Computed values

compound  system  functional  remark  result
amorphous SiO2 with 4.1 OH per nm²  N atom (bonded to O and Si of the surface; accepting an H bond from O) of adsorbed atomic N, coverage 0.69 per nm²  r2SCAN on r2SCAN+rVV10 geometries  one small patch, and a learned potential made the glass; the surface is metastable, as it has a lower form; a bond of the surface opens  ground-state q_Bader(N) -0.65 e; ground-state local spin moment of N 0.51 μB
hydroxylated monoclinic HfO2(-111), with 2.3 terminal OH and 2.3 bridging OH per nm²  band of the antisymmetric Hf-O stretch of O bonded to three Hf (mixed with the skeletal bend at Hf bonded to seven O; antisymmetric Hf-O stretch of O bonded to two Hf; one mode per cell) at the reacting site before the step (O)2HfCl2* + H2O → (O)2HfCl(OH)* + HCl (earlier: HfCl4 binds at O-H and loses Cl as HCl, then the grafted group loses Cl as HCl to another O-H), 1.3 nm² cell  rev-vdW-DF2  -  mean bond distance of the stretching bonds 2.054 Å